Simulation summary

1. zinc blende TcN: vdW-DF2 ΔE_f -0.2 eV/atom
2. ordered Hf₀.₂₅Zr₀.₇₅O₂ (C222): DFT-r2SCAN (remark: doubtful: it includes the strain energy of another functional's geometry) ΔE_f -3.8 eV/atom
3. C1 Li4 O6 Zr1 (C2): r²SCAN+rVV10 ΔE_f -2.4 eV/atom
4. Si8 Ta3 W1 (C2): DFT-r2SCAN ΔE_f -0.1 eV/atom
5. Cu5 Pd4 Sn3 (P3m1): DFT (LDA) ΔE_f -0.3 eV/atom
6. Co2 Cr1 Cu1 O4 (C2/m): DFT (LDA) (remark: doubtful: it includes the strain energy of another functional's geometry) ΔE_f -1.1 eV/atom
7. inverse spinel Cd₂SnO₄ (Imma): DFT-PBE ΔE_f -1.3 eV/atom
8. Ag2 Al9 Cu1 (P4/mmm): PET-OMat-S (machine-learned potential) ΔE_f 0.0 eV/atom
9. Pt3Au2CuSn6 (P-3m1): revPBE ΔE_f -0.3 eV/atom
10. Al1 N1 Nb1 (P4/nmm): PET-MAD-S 1.6 (machine-learned potential) ΔE_f -0.7 eV/atom
11. N4 Si2 Zr1 (P2₁/m): PET-OMAD-S (machine-learned potential) ΔE_f -1.2 eV/atom
12. C5 Ge3 Sn4 Ta4 (P3m1): PET-OMat-S (machine-learned potential) (remark: doubtful: it includes the strain energy of another functional's geometry) ΔE_f 0.4 eV/atom
13. As1 Mn1 Zn1 (P4/nmm): DFT-PBEsol ΔE_f 0.1 eV/atom
14. CrFe11Si4 (R-3m): DFT-PBE ΔE_f -0.3 eV/atom
15. O5 Ta2 (Pmmn): SevenNet-0+D3(BJ) (machine-learned potential) (remark: doubtful) ΔE_f -2.9 eV/atom [expt.: O5 Ta2 (phase not stated): formation enthalpy -2090 kJ/mol (298 K)]
16. As1 Ga2 In2 P3 (Pmm2): PET-MAD-S 1.6 (machine-learned potential) ΔE_f -0.4 eV/atom
17. LaZnSbS (P4/nmm): SevenNet-l3i5 (machine-learned potential) (remark: doubtful: it relaxed to a cell whose proportions differ from the given one's by over 8%) ΔE_f -1.1 eV/atom
18. Fe2Co3Au3 (Pmmm): MACE-MPA-0 (machine-learned potential) ΔE_f 0.2 eV/atom
19. F6 Li1 Na5 (P3̄m1): DFT-r2SCAN (remark: doubtful: it includes the strain energy of another functional's geometry) ΔE_f -3.0 eV/atom
20. KSrVO3 (Cmce): PBE+U ΔE_f -2.5 eV/atom
21. Pb1 Se1 Te4 Zn4 (R3m): MACE-MPA-0 (machine-learned potential) ΔE_f -0.5 eV/atom
22. Ge1 O2 (P6₄22): DFT-PBE ΔE_f -1.4 eV/atom [expt.: Ge1 O2 (phase not stated): formation enthalpy -131.7 kcal/mol (298 K)]
23. In2 Si2 Sr1 (P4mm): TPSS (remark: doubtful: it includes the strain energy of another functional's geometry) ΔE_f 0.0 eV/atom
24. Cu1 Ir1 Pt1 Ru1 (P4mm): RPBE ΔE_f 0.0 eV/atom